Calculated properties

r²SCAN+rVV10 run on Al4IrPt3 (No. 146), -1% [0001] uniaxial strain finished: mean density of states in a window of roughly ±0.2 eV centred on EF = 0.419 states/eV per atom, E_strained − E_unstrained = 0.935 meV/atom, uniaxial stress (tension positive) = -2.092 GPa
DFT-r2SCAN run on rhombohedral boron carbide finished: volume = 7.4 Å³/atom